First-principles data

HSE12s predicts that neutral V$_{Nb}$ in Ga$_{6}$NbTi [P4/mmm] (32-atom supercell) has a mean density of states in a window of roughly ±0.4 eV centred on E$_{F}$ of 0.225 states/eV per atom.

HISS gives LaYO3 [P-6m2] a theoretical largest eigenvalue gap in the neighborhood of the Fermi level of 3.842 eV and a theoretical HOMO-LUMO energy gap ΔE$_{HL}$ of 3.842 eV.

hybrid DFT (HSE06) gives Ca2ScSbO6 [Fm-3m] a theoretical bandgap energy of 5.59 eV.

DFT (r2SCAN) gives ClI$_{5}$K$_{2}$Mn [I4mm] (remark: doubtful: the cell and its end members may not have kept one structure) a mixing energy relative to K$_{2}$MnCl$_{6}$ and K$_{2}$MnI$_{6}$ in the Fm$\bar{3}$m structure of 8.745 meV/atom.

DFT (r2SCAN) predicts that a (100)-oriented surface of Al$_{2}$NiY [Cmmm] (d$_{slab}$ = 6.2 Å) has a nearest-neighbor distance averaged over all atoms of 2.533 Å, a film thickness t from the outermost nuclear positions of 4.400 Å and a minimum atomic pair distance r$_{min}$ of 2.331 Å.

DFT (PBEsol) gives Mn substituting for Pd (10-fold site) in a sheet of Pd5SnSe2 (1 in 20) (remark: doubtful) a substitution energy E$_{sub}$ of 0.22 eV.

MS1 gives IrNb$_{8}$ [I4/mmm] (remark: doubtful: it includes the strain energy of another functional's geometry) a formation energy from the elements of -0.20 eV atom⁻¹.

DFT (LDA) gives Ga$_{2}$STe$_{4}$ [C2/m] an atomic volume of 27.9 Å3/atom.